clean W(110), reaction [CHO2]* + HfCp(NMe2)3 → NMe2* + [CHO2]Hf(C5H5)(NMe2)2* (HfCp(NMe2)3 = (cyclopentadienyl)tris(dimethylamido)hafnium) at a full inhibitor layer of HCOOH (bound by HCOOH → CHO2* + ½ H2; 7.4 per nm²), less one molecule per cell,, 1.48 nm² supercell; r2SCAN+rVV10 (remark: not checked against measurements; an unconfirmed saddle); transition-state energy relative to the separated reactants: 1.64 eV; activation energy from the adsorbed state: 2.68 eV
amorphous Al2O3 with 7.2 OH per nm², reaction [CH3O3S]* + MoO2Cl2 → Cl* + [CH3O3S]MoO2Cl at a full inhibitor layer of methanesulfonic acid (bound by MeSO3H + OH* → CH3SO3* + H2O; 3.6 per nm²), 1.11 nm² cell; ωB97M-V//r2SCAN+rVV10 (remark: not checked against measurements; from a constrained structure, not a true saddle; one patch of a glass that a learned potential made; the slab has a lower form; the true top may be higher); transition-state energy relative to the separated reactants: 0.03 eV; activation energy from the adsorbed state: 1.01 eV